Computed values

At the PBE0-D3(BJ)/SMD//B3LYP-D4 level, the aqueous oxidation of the Si-B bond of SiH2(OH)-BH3⁻ (a cluster model of boron-doped silicon) by H2O2 with HCl (3 additional explicit water molecules, 1 M preassociated etchant, single-step oxidation) (remark: this method missed its lab check) shows a Gibbs energy change ΔG for forming the prereaction complex from the separated reactants at 25 °C of -1.7 kJ/mol, a transition-state Gibbs free energy relative to separated reactants, Si-O and B-O formation, Si-B and O-O cleavage and H transfer at 25 °C of 93.4 kJ/mol and a free energy of the product complex with respect to the isolated reactants at 25 °C of -481.4 kJ/mol. According to PBEsol on r2SCAN+rVV10 geometries, an orthorhombic (Pca2_1) ZrO2(001) ferroelectric capacitor with Mo(110) electrodes at zero bias (8 cation planes thick, bcc Mo strained to fit the film, abrupt single-domain model, polarization counted from cubic fluorite, with 1/2 O removed for each outermost cation at its top interface, polarized toward the top interface) (remark: not checked against measurements) has an electric field in the film perpendicular to the interfaces (positive in the polarisation direction) of -1.7 MV/cm. According to rev-vdW-DF2, the CCHCHCHCC/Pt(111) adsorption system has a shortest C–Pt bond length between adsorbate and surface of 1.98 angstrom, a longest carbon-carbon bond length in the adsorbate of 1.42 angstrom and a d(C–H) in the adsorbate of 1.09 angstrom. At the r2SCAN level, an O atom (bonded to 1 In and 3 Zn; 3.44 Å from the defect) at an O vacancy holding one H (charge +1; as H on metal; the missing O was bonded to 4 Zn; nearest metals Zn at 1.9 Å, Zn at 2.0 Å, Zn at 2.0 Å, Zn at 3.0 Å and Zn at 3.5 Å) in a-In-Zn-O (cation ratio In:Zn = 1:3) (remark: such values missed their lab check; a learned potential made the glass) shows a ¹⁷O quadrupolar coupling constant C_Q of 1.54 MHz and a η (EFG) of 0.53. According to HSE06, an N vacancy near the interface of amorphous Al2O3 on amorphous Si3N4 (1.8 Å into the amorphous Si3N4 from interface 2, at a site bonded to 3 Si) (remark: one site in one model) has a net spin magnetic moment in charge state -1 of 0.00 Bohr magnetons and a closest Si–Si distance across the vacancy at charge -1 of 2.26 angstrom. At the harmonic transition-state theory on RPBE//rev-vdW-DF2 level, the decomposition of surface-bound CH3C(O)2CHC(O)O to surface-bound CH3C(O)2CC(O)O and hydrogen adatom on Rh(100) shows a log10(k1/s⁻¹), forward step, T = 200 °C of 5.5, a log10(k1/s⁻¹), forward step, T = 300 °C of 7.0, a log10(k1/s⁻¹), forward step, T = 400 °C of 8.0 and a base-10 logarithm of the per-site reverse rate constant in s⁻¹ at 300 °C and unit coverages of 6.0. At the ωB97M-V//ωB97X-D3(BJ) level, the gas-phase dissociative electron attachment e⁻ + TaCl3(OiPr)2 → TaCl3(OiPr)⁻ + OiPr (remark: not checked against measurements; spin-contaminated) shows a thermochemical onset at 0 K of 2.69 eV. According to optB88-vdW//rev-vdW-DF2, the reaction Co(tmeda)Cl2* → Co(tmeda)Cl* + Cl* on Co/Si-terminated CoSi2(110) (tmeda: tetramethylethylenediamine) (remark: the same calculation in rev-vdW-DF2 missed its lab check) has an activation energy from the adsorbed reactant of 0.09 eV and an Ea,app (from the gas-phase reactant) of -2.34 eV. At the r2SCAN+rVV10 level, a free-standing (100) film of 6 cation layers cut from antipolar orthorhombic (Pbca) Hf0.5Zr0.5O2 (indexed on a 10.0 × 5.2 × 5.1 Å cell, Hf and Zr in alternate planes, with 2 HF taken up on each face per 27 Å² cell) (remark: not checked against measurements; sensitive to the arrangement of H) shows an absolute value of the vacuum-level discontinuity across the film of 0.00 eV. At the optB88-vdW//rev-vdW-DF2 level, CHNH adsorbed on Al/Ni-terminated NiAl(110) precovered with 5.3 Al(CH3) per nm² (0.94 nm² cell) (remark: the same calculation in rev-vdW-DF2 missed its lab check on clean surfaces) shows a formation energy relative to CH4(g), NH3(g) and H2(g) of 1.52 eV and a change in adsorption energy relative to the clean surface (positive = weaker binding) of 0.06 eV. At the LAK on r2SCAN geometries level, an O atom (bonded to 3 Ga at 1.88 to 2.05 Å) in amorphous multicomponent oxide with In, Ga and Zn cations in a mole ratio of 3:2:1 (quenched structure 3, no defects) (remark: such values missed their lab check; a learned potential made the glass) shows a ¹⁷O quadrupolar coupling constant C_Q of 4.62 MHz. According to r2SCAN on r2SCAN+rVV10 geometries, a surface N atom (bonded to 3 Si, and to Si of the adsorbate; level with the adsorbate-free surface's top heavy atom) beside intact adsorbed SiF4 on adsorbate-free β-Si3N4(0001) (adsorbed at a surface density of 0.67 × 10¹⁴ per cm²) (remark: the surface is metastable, as it has a lower form; partly dissociated, with a bond stretched by over 18%; at best metastable, as a reacted form is lower) has a N Bader charge (ground state) of -2.33 e and a q_Bader(N) with the core hole (hole charge included) of -1.78 e. At the ωB97M-V//ωB97X-D3(BJ) level, the reactant complex of the gas-phase ligand exchange Ti(CH3)2Cp2 + AlH3 → TiH(CH3)2Cp + AlH2Cp (S = 0) (remark: not checked against measurements) shows a H − H(separated reactants) at 298 K of -39.7 kJ/mol. At the r2SCAN+rVV10 level, initially bare Ru(10-10), after adsorbing 2.2 Br per nm² (0.92 nm² cell) (remark: from a provisional projection; its electronic state is in doubt; r2SCAN+rVV10's magnetism here may be an artefact) shows an average Br–Ru ICOHP of added Br bonded to 2 Ru of -2.32 eV and an ICOBI_avg (Br–Ru) for added Br with 2 Br–Ru bonds of 0.38. At the PW6B95-D3(BJ)//ωB97X-D3(BJ) level, the gas-phase abstraction MoCp2Cl2 + H → MoCp2Cl + HCl (remark: the same calculation in ωB97M-V missed its lab check on transition metals' reaction enthalpies) shows a heat of reaction ΔH at 298 K of -140.6 kJ/mol. According to HSE06, an Ag_Ti center in tetragonal SrTiO3 (space group I4/mcm) (charge -1, spin 1, about C1 symmetry, nucleus: O with 2 Ti at 1.93 to 1.98 Å and 2 Sr at 2.61 to 2.67 Å, 5.85 Å from the atom with the most spin, mean of 2 alike) (remark: some of the distortion may be the host's own) has a Np↑ − Np↓ in the atom's PAW sphere of 0.009 electrons.